First-principles data

1. orthorhombic CaTiO$_{3}$(010) (Pnma, #62): r2SCAN E$_{surf}$ 1.29 J m-2
2. LiNi2P2 (I4/mmm), (103) surface, no spin: r2SCAN E$_{surf}$ 0.96 J m-2
3. Zr$_{6}$Nb$_{6}$C$_{11}$(33$\bar{1}$) (C2/m, #12): r2SCAN E$_{surf}$ 1.77 J m-2
4. ZrRh$_{3}$B(211) (Pm$\bar{3}$m, #221): r2SCAN E$_{surf}$ 2.38 J m-2
5. W3GaAl3Ge2 (C2), (001) surface: r2SCAN E$_{surf}$ 2.01 J m-2
6. Ta2Cr3Si (P63/mmc), (10-12) surface, no spin: r2SCAN+rVV10 E$_{surf}$ 3.84 J m-2
7. Mg$_{4}$Mn$_{5}$Te$_{3}$O$_{18}$(1$\bar{1}$2) (P$\bar{1}$, #2): r2SCAN E$_{surf}$ 1.15 J m-2
8. MgIrSi(201) (Pnma, #62): r2SCAN E$_{surf}$ 1.55 J m-2
9. Ca2LaGeN (P4/mmm), (110) surface: r2SCAN E$_{surf}$ 0.84 J m-2
10. Fe13Si3 (Pm-3m), (110) surface: r2SCAN E$_{surf}$ 2.24 J m-2
11. CrTi7(CO3)16 (P-1), (10-1) surface: r2SCAN (remark: may be polar) E$_{surf}$ 0.61 J m-2
12. Ag$_{6}$SiO$_{4}$(SO$_{4}$) (I4$_{1}$/amd, #141), (112) surface: r2SCAN E$_{surf}$ 0.57 J m-2